{"formula": "CaMnIrGe2", "sg": "I-4m2", "case": "Ni substituting for Ir, 20% Ni", "xc": "LDA", "density of states N(E) averaged over approximately E_F ± 0.4 eV [states/eV per atom]": 0.622, "spin polarization P close to the Fermi level [%]": -28.85, "total spin moment per cell [Bohr magnetons]": 11.71, "max. atomic spin moment m_s [Bohr magnetons]": 2.386}
{"formula": "Au", "sg": "R-3m, no. 166", "case": "(0001)-oriented surface, 14.3 Å thick", "xc": "PBEsol+D3(BJ)", "density of states N(E) averaged over approximately E_F ± 0.2 eV [states/eV per atom]": 0.315}
{"formula": "HfPdCu", "sg": "P4/mmm, no. 123", "xc": "r2SCAN", "volume [Å3/atom]": 15.9}
{"formula": "SnGeO3", "sg": "P21/c", "xc": "r²SCAN+rVV10", "m_e* [mₑ]": 0.57}
{"formula": "WNi6Ga", "sg": "P4/mmm, no. 123", "xc": "r2SCAN", "calculated band gap [eV]": 0.00}
{"formula": "Ti2Ir3Sn2", "sg": "R3m, no. 160", "case": "(11-20)-oriented surface, 8.8 Å thick", "xc": "r2SCAN", "density of states N(E) averaged over approximately E_F ± 0.2 eV [states/eV per atom]": 0.461}
{"formula": "In6AsSb5", "sg": "P-1, no. 2", "xc": "HISS", "remark": "doubtful: this method may have relaxed the cell to another structure than the given one", "density of states N(E) averaged over approximately E_F ± 0.4 eV [states/eV per atom]": 0.348}
{"formula": "MgScRhZn", "sg": "F-43m, no. 216", "xc": "LDA", "density of states N(E) averaged over approximately E_F ± 0.4 eV [states/eV per atom]": 0.625}
{"formula": "rock-salt TaC", "sg": "Fm-3m", "case": "(001) surface, 6.7 Å film", "xc": "r2SCAN", "surface formation energy [J/m2]": 1.65, "experimental value": "TaC (phase not stated): mean surface energy 1.29 J/m² (1373 K)"}
{"formula": "LiC2HO2", "sg": "P-1", "case": "(010) surface, 9.4 Å film", "xc": "r2SCAN", "calculated band gap [eV]": 3.52}
{"formula": "Ga7As3Sb4", "sg": "Cm, no. 8", "case": "Si substituting for Ga (site 5 of 7), 1 out of 21", "xc": "BEEF-vdW", "calculated electronic gap between occupied and empty levels [eV]": 0.000}
{"formula": "RuAl2", "sg": "Fddd, no. 70", "case": "C substituting for Al, 1 out of 32", "xc": "r²SCAN+rVV10", "energy of substitution [eV]": 4.67}
{"formula": "ScSbSe2Te", "sg": "Cm", "xc": "N12", "calculated band gap [eV]": 0.56}
{"formula": "MgPb4Se5", "sg": "C2/m, no. 12", "case": "(010)-oriented surface, 8.4 Å thick", "xc": "HSEsol", "electron affinity [eV]": 3.34}
{"formula": "Sn2Ge4TeS5", "sg": "Pm, no. 6", "xc": "MACE-MPA-0 (machine-learned potential)", "remark": "doubtful: it relaxed to a cell whose proportions differ from the given one's by over 8%", "volume [Å3/atom]": 25.8}
{"formula": "Ta4IrCo", "sg": "P4/mcc, no. 124", "case": "(101)-oriented surface, 9.8 Å thick", "xc": "PBEsol", "calculated band gap [eV]": 0.00}
{"formula": "Sr2Au2Bi", "sg": "Cmmm, no. 65", "case": "(110)-oriented surface, 13.5 Å thick", "xc": "optB88-vdW", "remark": "doubtful", "electron work function [eV]": 2.99}
{"formula": "Ta2WSi2", "sg": "P4/mbm, no. 127", "case": "(101)-oriented surface, 12.4 Å thick", "xc": "PBEsol", "electron work function [eV]": 4.14}
{"formula": "ZnSnPSb", "sg": "I212121, no. 24", "case": "Pb substituting for Sn, 1 out of 8", "xc": "B1WC", "remark": "doubtful: the run may have ended in a false, metastable or unconverged electronic or spin state", "calculated electronic gap between occupied and empty levels [eV]": 0.099}
{"formula": "KAsF6", "sg": "R-3m, no. 166", "case": "(11-20)-oriented surface, 15.0 Å thick", "xc": "mTASK", "electron affinity [eV]": 1.71}
{"formula": "TiPt5", "sg": "Cmmm, no. 65", "xc": "PET-MAD-S 1.6 (machine-learned potential)", "Hill shear modulus [GPa]": 86.95, "Young's modulus (Voigt–Reuss–Hill average) [GPa]": 229.0, "ν_H": 0.317, "speed of sound (longitudinal, polycrystalline) [km/s]": 4.170, "transverse sound velocity v_t of the polycrystalline aggregate [km/s]": 2.159, "θ_D from elastic constants [K]": 290.6}
{"formula": "In2Ga2P3As", "sg": "Pm", "case": "neutral In-on-Ga antisite (site 2 of 4), 32-atom cell, from the pure elements", "xc": "r²SCAN+rVV10", "formation enthalpy [eV]": 0.28}
{"formula": "Tl2PtCl5Br", "sg": "I4mm, no. 107", "case": "neutral H in an interstitial position, 36-atom simulation cell", "xc": "r2SCAN", "total spin moment per cell [Bohr magnetons]": 1, "max. atomic spin moment m_s [Bohr magnetons]": 0.473}
{"formula": "Sc3SiC", "sg": "Pm-3m", "xc": "HSE06", "bulk modulus B_0 [GPa]": 117}